DFT results

HF with trifluoroacetic acid, 180 °C, 3000 Pa
functional: B3LYP-D3(BJ)
remark: the pressure is the additive's, beside 1,000 Pa of HF
additive-assisted transition-state energy on nitride: -0.45 eV
transition state energy on oxide with the additive: 0.26 eV